the reaction Ti(CH3)2Cp2* → Ti(cyclo[CCHCHCHCH])(CH3)2(Cp)* + H* on Si/Ti-terminated Ti5Si3(0001) was studied in optB88-vdW//rev-vdW-DF2 (remark: this method puts whole depositions too far uphill; the program warned about an electronic state; an adsorbate's ring lies on the surface, and has nearly left its metal), where its surface reaction energy ΔE, each adsorbate in its own cell equals -1.44 eV.
Within r2SCAN+rVV10, the reaction Si-O + HCl → Si-Cl + H-O of one molecule with one Si-O bond in non-crystalline SiOₓ of composition x = 1.75 (Si40O70 cell) (average of 3 typical bonds) (remark: this method missed its lab check on reaction energies; the glass is a bond-switching model) is found to have a ΔE_rxn (vs. free molecule + empty glass, negative = favourable) of 1.00 eV.
The etch step (*Si)2SiBr2 → the surface without it + SiBr2(g) (SiBr2 leaving; once the site has reacted with 1 Br2) on (2×1)-reconstructed Si(100) carrying one Br on every dimer atom (simulation cell with a 1.18 nm² cross-section parallel to the surface) was studied in r2SCAN+rVV10 (remark: not checked against measurements; includes the strain of a crowded layer; one ligand starts as a bridge to another atom; other bonds change too), where its reaction energy to the adsorbed products, before desorption equals 0.38 eV.
Within RPBE//rev-vdW-DF2, HCO(ads) → CH(ads) + O(ads) on Al/Cu-terminated η2-CuAl(001) in the b < c < a axis setting (remark: not checked against measurements) is found to have a surface reaction energy ΔE, each adsorbate in its own cell of -0.84 eV.
Within HSE06-D3(BJ)//r2SCAN+rVV10, the reaction O-SiH2(NHtBu)* + MeOH → O-SiH2(OMe)* + tBuNH2 (co-reactant's ligand exchange; following O-H* + SiH2(NHtBu)2 → O-SiH2(NHtBu)* + tBuNH2; the grafted Si is bonded to one O of the surface) on hydroxylated α-cristobalite SiO2(101) (single silanols, 4.9 OH/nm²) (calculated in a cell of 1.63 square nanometers) (remark: not checked against measurements; the by-product is still bonded) is found to have a net energy change for adsorption plus surface reaction, starting from separated reactants and excluding product desorption of -0.30 eV and a desorption energy E_des of the gaseous product of 0.24 eV.
Within rev-vdW-DF2, the surface reaction Hf(CH3)(ads) + H(ads) → Hf(ads) + CH4(ads) on Hf/N-terminated HfN(100) (remark: this method puts whole depositions too far uphill) is found to have a surface reaction energy ΔE, each adsorbate in its own cell of 0.86 eV.
Within r2SCAN+rVV10//rev-vdW-DF2, the reaction Cu(acac)* + H* → Cu* + Hacac* on Al/Cu-terminated θ-CuAl2(101) (Hacac: acetylacetone (enol), acac: acetylacetonate) (remark: this method puts whole depositions too far uphill) is found to have a surface reaction energy ΔE, each adsorbate in its own cell of 0.93 eV.
breakdown of CH3C already adsorbed on Al/Co-terminated CoAl(110) into CH3* and adsorbed C was studied in rev-vdW-DF2 (remark: not checked against measurements), where its surface reaction energy ΔE, each adsorbate in its own cell equals 0.46 eV.